Computed values

At the r²SCAN+rVV10 level, W3Te4 in R-3 shows a net moment of 0.0 μB per atom.
According to r2SCAN, MgPt2Ga in I4/mmm has a net moment of 0.0 μB per atom.
According to PBEsol, LiTi2Ir in P4/nmm, No. 129 (remark: the magnetic order is undecided) has a net moment of 0.2 μB per atom.
According to r2SCAN, K2Si4O9 in R3m, No. 160 has a net moment of 0.0 μB per atom.
According to r2SCAN, Y2Co3Al9 in Cmcm, No. 63 has a net moment of 0.0 μB per atom.
At the r²SCAN+rVV10 level, Cs2RbAl2AsSe3 in Pmn21, No. 31 shows a net moment of 0.0 μB per atom.
At the r²SCAN+rVV10 level, AgBi2O2(PO4) in P21, No. 4 shows a net moment of 0.0 μB per atom.
At the r2SCAN level, Zn2AuScO4 in P-3m1 shows a net moment of 0.0 μB per atom.
At the r²SCAN+U level, CuMnTeO6 in P42nm, No. 102 shows a net moment of 0.2 μB per atom.
According to r2SCAN, CeSmN2 in R-3m (remark: 4f moments left out; the magnetic order is undecided) has a net moment of 0.2 μB per atom.
At the HSE06 level, BaCuSF in P4/nmm, No. 129 shows a net moment of 0.0 μB per atom.
At the HSEsol level, AgHgVO4 in C2/c, No. 15 shows a net moment of 0.0 μB per atom.
At the r2SCAN level, MgWRuOs in F-43m, No. 216 shows a net moment of 0.0 μB per atom.
At the r2SCAN level, CrCoB in Pnma, No. 62 shows a net moment of 0.0 μB per atom.
According to r2SCAN, CaLu3CuAu3Si4 in P63/mmc, No. 194 has a net moment of 0.0 μB per atom.
At the r2SCAN level, HfFe6Ge6 in Immm, No. 71 shows a net moment of 0.0 μB per atom.
According to r2SCAN, SrCa2(OH)F5 in R-3m, No. 166 has a net moment of 0.0 μB per atom.
According to r²SCAN+rVV10, reedmergnerite (NaSi3BO8) has a net moment of 0.0 μB per atom.
At the r2SCAN level, Mg3VS4 in Cmmm, No. 65 shows a net moment of 0.0 μB per atom.
At the r²SCANh level, Bi3AlO6 in P1 shows a net moment of 0.0 μB per atom.
According to r2SCAN, NiZn in Cmcm, No. 63 has a net moment of 0.0 μB per atom.
According to r2SCAN, Ca3La3Cu16Al7 in R3m has a net moment of 0.0 μB per atom.
At the r²SCAN+rVV10 level, Ba2MgZn3As4 in P42/mcm shows a net moment of 0.0 μB per atom.
According to r2SCAN, Cu2CoGe in Pmmn, No. 59 has a net moment of 0.0 μB per atom.
At the r2SCAN level, CdAs2O6 in P-31m, No. 162 shows a net moment of 0.0 μB per atom.
At the r2SCAN level, Ta15C13 in Immm shows a net moment of 0.0 μB per atom.
According to r²SCAN+rVV10, La3GaN in Pm-3m has a net moment of 0.0 μB per atom.
According to r²SCAN+rVV10, PtGaSe in P213, No. 198 has a net moment of 0.0 μB per atom.
According to r2SCAN, Mg3V2O8 in Cmce, No. 64 has a net moment of 0.0 μB per atom.
According to r2SCAN, RhCd in Pm-3m has a net moment of 0.0 μB per atom.
According to r2SCAN, Bi2Mo3O12 in P21/c, No. 14 has a net moment of 0.0 μB per atom.
According to r2SCAN, TiTaC2 in P4/mmm, No. 123 has a net moment of 0.0 μB per atom.